Calculated properties

LiBiO3 (space group R-3c)
functional: DFT-PBE
calculated widest gap near the Fermi level: 1.730 eV
calculated gap between filled and empty levels: 0.550 eV
measured: LiBiO3 (Pccn): optical gap = 1.7 eV (diffuse reflectance)